Computed values

We ran GGA-PBEsol on a (11-20) slab of CsRbAuCl (R3m) (slab thickness = 7.2 Å) and found that its surface energy is 0.20 J/m².

We ran GGA-PBEsol on the point defect F_i^× in Rb2KAs (P6_3/mmc) (vs. pure elements, 32 atoms/cell) and found that its formation energy is -4.46 eV.

When a (110) slab of Ca3PbH2 (Cmcm) (slab thickness = 6.9 Å) is calculated with GGA-PBEsol (remark: doubtful), the work function is 2.98 eV.

When the point defect Zr_Hf in HfTiGe (P4/nmm) (on 1 of 8 sublattice sites) is calculated with r²SCAN, the lattice constant a is 3.801 Å, the lattice constant c is 7.356 Å, the mean distance from the doped site to its 5 nearest neighbours is 2.791 Å and the change in volume per atom is 0.341 %.

We ran r²SCAN+rVV10 on the point defect Co_Zr^× in Sc2ZrCo3 (P-3m1) (vs. pure elements, 36 atoms/cell) (remark: doubtful: it includes the strain energy of another functional's geometry) and found that its formation energy is 1.79 eV.

When a (11-20) slab of Ni2In3 (P-3m1) (slab thickness = 4.4 Å) is calculated with HSE (remark: doubtful: it includes the strain energy of another functional's geometry), the surface energy is 1.05 J/m².

We ran v2-sregTM on a (101) film of Fe3Pt2Pd (t_film ≈ 10 Å, surface ∥ parent {301}_tet, Ag replacing the outermost Pt) and found that its work function is 4.39 eV.

We ran r²SCAN on a sheet of SrPb2O2Cl2 (C2/m) (number of layers: 3) and found that its ionization potential is 6.16 eV.

When a (110) slab of AgAt (F-43m) (slab thickness = 7.0 Å) is calculated with HSE, the electron affinity is 3.57 eV.

When Sr2Ca6Ir (Fm-3m) is calculated with optB88-vdW (remark: doubtful), the density of states within about 0.2 eV of the Fermi level is 0.535 states/eV per atom.

We ran GGA-PBEsol on Fe substituting for Al in NiCuAl2 (Fm-3m) (1 in 16) and found that its substitution energy is 1.00 eV.

We ran r²SCAN on the point defect Va_Ga^× (9-fold site) in SrRhGa6 (P4/mmm) (vs. pure elements, 32 atoms/cell) and found that its formation energy is 1.68 eV.

When HfTiSiGeO8 (Imm2) is calculated with HSE, the mean distance from Si to its 6 nearest neighbours is 1.831 Å.

When a (110) slab of CuAlGe (F-43m) (slab thickness = 8.1 Å) is calculated with TM, the theoretical band gap is 0.00 eV.

When Ta2W2O11 (R-3m) is calculated with r²SCAN+D3(BJ), the mean electron effective mass is 0.71 electron masses.

We ran rVV10 on monoclinic VTe2 and found that its density of states within about 0.2 eV of the Fermi level is 0.633 states/eV per atom, its spin polarisation near the Fermi level is -5.70 % and its largest spin moment on one atom is 0.873 μB.

When a (100) slab of SrB2C2 (P4/mbm) (slab thickness = 13.5 Å) is calculated with r²SCAN, the surface energy is 1.88 J/m².

We ran r²SCAN on a (10-10) slab of Y2MnGa3 (P6_3/mmc) (slab thickness = 9.5 Å) and found that its density of states within about 0.2 eV of the Fermi level is 0.410 states/eV per atom, its spin polarisation near the Fermi level is 4.74 % and its largest spin moment on one atom is 3.891 μB.

When the point defect Cl_C in YMnC2 (P6_3/mmc) (on 1 of 16 sublattice sites) is calculated with HSE, the density of states within about 0.4 eV of the Fermi level is 0.173 states/eV per atom, the spin polarisation near the Fermi level is -35.58 %, the net spin moment of the cell is 26.73 μB and the largest spin moment on one atom is 3.759 μB.

We ran GGA-PBEsol on the point defect Si_Al (6-fold site) in Cu2Al3 (P-3m1) (on 1 of 18 sublattice sites) and found that its substitution energy is 0.77 eV.

We ran r²SCAN+SOC on Si substituting for In (next to 3 As and 1 Sb) in In3GaAsSb3 (R3m) (1 in 12) and found that its substitution energy is 1.71 eV.

We ran r²SCAN on the (11-20) surface of CoCuAl3 (R3m) (8.2 Å film) and found that its density of states within about 0.2 eV of the Fermi level is 0.420 states/eV per atom, its spin polarisation near the Fermi level is -24.14 % and its largest spin moment on one atom is 1.852 μB.

When a (110) film of YAg2In (slab thickness of about 10 Å) is calculated with HSEsol, the theoretical band gap is 0.00 eV.

When CaMg2Hf9N3 (P-3m1) is calculated with r²SCAN, the density is 10.60 g/cm³, the mean distance to the nearest neighbour is 2.426 Å, the lattice constant a is 6.348 Å, the lattice constant c is 7.794 Å, the mean distance from Mg to its 12 nearest neighbours is 3.166 Å and the mean distance from Ca to its 12 nearest neighbours is 3.198 Å.